- ZnMgSr (P4/nmm): vdW-DF3-opt2 E_f -0.2 eV per atom
- PbZn4SSe4 (R3m): DFT (LDA) (remark: doubtful: it includes the strain energy of another functional's geometry) E_f -0.6 eV per atom
- Y3Sc5O4 (C2): SevenNet-0 (machine-learned potential) E_f -2.0 eV per atom
- Co2NiIn2 (R3m): PET-OMat-S (machine-learned potential) E_f 0.2 eV per atom
- CuNi4Sc (F-43m): DFT (PBEsol) E_f -0.3 eV per atom
- Al3CuPtRu (Amm2): BLYP E_f -0.6 eV per atom
- CdPSeO2 (C2/m): r²SCAN+D3(BJ) E_f -1.3 eV per atom
- SrAl2SnO6 (R-3): MACE-MPA-0+D3(BJ) (machine-learned potential) E_f -2.8 eV per atom
- Li7Co (I4/mmm): DFT (r2SCAN) E_f 0.1 eV per atom
- Ga5InP4As2 (P1): hybrid DFT (HSE06) E_f -0.5 eV per atom
- InIr2Y2 (Immm): DFT (LDA) E_f -0.8 eV per atom
- ordered YSc0.5Ga0.5N2 (Pmmm): PET-MAD-S 1.6 (machine-learned potential) E_f -1.4 eV per atom
- CuNaFrPo2 (I-4m2): DFT (r2SCAN) E_f -0.5 eV per atom
- AgIrW2 (Pmmm): rSCAN (remark: doubtful: it includes the strain energy of another functional's geometry) E_f 0.3 eV per atom
- Ga2SeTe2 (R-3m): optPBE-vdW E_f -0.2 eV per atom
- Hg3Zn3Se5Te (P3m1): PET-OMAD-S (machine-learned potential) E_f -0.4 eV per atom
- Cs2TiF6 (Fm-3m): DFT (r2SCAN) E_f -3.6 eV per atom
- Al3CuAs2Te2 (P-4m2): optB88-vdW (remark: doubtful: it includes the strain energy of another functional's geometry) E_f -0.5 eV per atom
- AuK2Cl4 (P4/mmm): hybrid DFT (HSE06) E_f -1.3 eV per atom
- VAu3 (P4/mmm): r²SCAN+rVV10 (remark: not the ground state; doubtful) E_f 0.0 eV per atom
- GaCoRuGe (F-43m): MACE-MPA-0 (machine-learned potential) E_f -0.2 eV per atom
- Se5S3 (P1): r²SCAN+D3(BJ) E_f 0.0 eV per atom
- TiAg3KSe4 (P-43m): PET-OMat-S (machine-learned potential) E_f -0.7 eV per atom
- hexagonal MnCoGe (P63/mmc): DFT (PBEsol) E_f -0.2 eV per atom